Calculated properties

Crystal & Symmetry & Case & Method & Work function [eV] \\
\hline
Pd$_8$CuIn$_2$ & - & film, in (100) orientation,, roughly 13 angstroms thick, using the ordered phase's crystallographic axes, outermost indium atoms replaced by tin & r2SCAN & 4.6 \\
NiCuSb$_2$(11-20) slab & P-3m1 & slab thickness = 4.0 Å & PBEsol & 4.3 \\
Ta$_3$WSe$_8$ & Cm & two-dimensional structure, number of layers: 2 & HSE06+D3(BJ) & 5.5 \\
Hf2IrSi2 & P4/mbm & (100) surface, 9.3 Å film & rev-vdW-DF2 & 4.2 \\
PdIrTe3 & Cmc21 & (010) surface, 10.4 Å film & HSE06 & 5.0 \\
Nb$_5$C$_2$(001) slab & C2/c & slab thickness = 13.6 Å & r2SCAN+SOC & 3.4 \\
PtPdTeSe3 & Pc & (010) surface, 12.0 Å film & rev-vdW-DF2 & 4.8 \\
Sn$_2$AsTe(11-20) slab & R-3m & slab thickness = 6.3 Å & PBEsol & 4.5 \\
Y$_4$CSn$_2$(100) slab & I4/mmm & slab thickness = 9.5 Å & r2SCAN & 3.2 \\
Ba2YS3 & - & (010) film, about 13 Å thick (on the ordered crystal's own axes), with Te for the outermost S & SOGGA & 3.4 \\
CrCo2 & Cmcm & (010) surface, 19.1 Å film & PBEsol & 5.2 \\
Y$_2$Cr$_2$C$_3$(010) slab & C2/m & slab thickness = 8.4 Å & PBEsol & 3.6 \\
Y2CoZn & P4/mmm & (110) surface, 7.2 Å film & PBEsol & 3.4 \\
Pd$_5$Sn & - & film, in (110) orientation,, roughly 9 Å in thickness, a {111} face of the cubic parent, outermost palladium substituted with platinum & PBEsol & 5.4 \\
Ni$_7$Si$_3$(100) slab & C2/m & slab thickness = 11.9 Å & PBEsol & 4.8 \\
WPd$_4$ & - & film, in (001) orientation,, t ≈ 8 Å, outermost Pd atoms replaced with Pt & LDA & 5.7 \\